- Co1 Mn1 P2 (space group P4/mmm, #123), at 6 GPa: MACE-MPA-0 (machine-learned potential) volume per atom 10 Å3/atom
- tetraphosphorus nonasulfide (space group P21/c, #14), -1% uniaxial strain along [100]: HSE06+D3(BJ) computed direct gap Eg,dir 3.472 eV, directionally averaged hole effective mass (harmonic mean) 1.153 m0
- Mg3 Pb1 S6 Zn2 (space group P1, #1): BLYP+D3(BJ) (remark: doubtful: it includes the strain energy of another functional's geometry) ΔEf -1.3 eV atom⁻¹
- As2 Cs1 O8 Ta1 (space group C2/m, #12), -1% biaxial strain in the (010) plane: HSE06 hybrid DFT lattice parameter a 8.878 Å, cell length b 5.477 Å, c 9.049 Å, crystal density 4.473 g/cm³, mean distance to the closest neighbouring atom 1.818 Å, shortest As nearest-neighbour distance 1.630 Å
- P2 Sn1 (space group Pa-3, #205): DFT (PBEsol) volume per atom 21 Å3/atom
- I3 In1 Zn1 (space group C2/m, #12): r²SCAN+rVV10 ΔEf -0.8 eV atom⁻¹
- Ge3 Si1 W1 Zr1 (space group C2, #5): r2SCAN meta-GGA volume per atom 16 Å3/atom
- Nb3 Os1 (space group P4/mmm, #123): MACE-MPA-0 (machine-learned potential) ΔEf -0.2 eV atom⁻¹
- Mo1 S8 Ta2 W1 (space group Pmm2, #25): PBEsol+DMFT computed VBM–CBM gap 0.0 eV
- AgBC4N4 (space group P-43m), +1.6% biaxial strain in the (001) plane: DFT (PBEsol) volume per atom 18 Å3/atom
- Pd5GaP (space group P4/mmm): HSE06 hybrid DFT average DOS within approximately ±0.2 eV of the Fermi level 0.098 states/eV per atom, polycrystalline shear modulus in the Voigt-Reuss-Hill approximation 69.86 GPa, Young's modulus (Voigt–Reuss–Hill average) 185.4 GPa, single-crystal elastic constant C11 255.0 GPa, single-crystal elastic constant C12 171.4 GPa, single-crystal elastic constant C13 120.1 GPa
- Al1 Te6 Y3 (space group R-3, #148), at 4 GPa: LC-ωPBE computed direct gap Eg,dir 5.978 eV
- Ba2 O8 Sn1 Ti2 (space group C2/m, #12): vdW-DF3-opt1 computed VBM–CBM gap 2.7 eV
- Ce1 In1 Ni2 (space group Fm-3m, #225): r2SCAN meta-GGA volume per atom 18 Å3/atom
- ZrTaSnS6 (space group Cm): rev-vdW-DF2 average DOS within approximately ±0.2 eV of the Fermi level 0.250 states/eV per atom
- Hf2Pd3Au4 (space group C2/m), +1.6% uniaxial strain along [010]: HSE06 hybrid DFT volume per atom 17 Å3/atom